Task: estimate the HSE06 (partly with r²SCAN force constants) + T-matrix result for $\mathrm{Ca_{Ga}}$ in IGZO [R3m] (ordered model, charge -1) (remark: not checked against measurements; the defect's scattering is probably a little low; a charged defect's resonance can depend on the cell's size; the real, disordered material conducts heat much less well).
Answer: lowest resonant phonon-scattering frequency, sharp or broad, from the scattering phase shifts 2.5 THz

Q: What does r²SCAN + T-matrix give for $\mathrm{Ta_{Si}}$ in zinc-blende Ge$_{0.5}$Si$_{0.5}$ (ordered model, charge +1, Ta relaxed off the site, like an interstitial beside a vacancy) (remark: not checked against measurements; the real, disordered material conducts heat much less well)?
A: The lowest resonant phonon-scattering frequency, sharp or broad, from the scattering phase shifts is 2.0 THz.

Task: estimate the PBEsol (partly with r²SCAN force constants) + T-matrix result for a vacant C lattice site in 4H-carborundum [P6$_{3}$mc] (4H polytype, hexagonal (h) C site, charge +2) (remark: not checked against measurements; the defect's scattering is probably a little low; a charged defect's resonance can depend on the cell's size; from a small supercell, whose images affect the defect strongly; a lower structure may have been missed; this charge state may not be the stable one).
Answer: lowest resonant phonon-scattering frequency, sharp or broad, from the scattering phase shifts 5.4 THz

Q: What does r²SCAN + T-matrix give for Sn on Al's site in wurtzite AlN [P63mc] (charge +1) (remark: not checked against measurements; the defect's scattering is probably a little low; a charged defect's resonance can depend on the cell's size)?
A: The lowest resonant phonon-scattering frequency, sharp or broad, from the scattering phase shifts is 4.2 THz.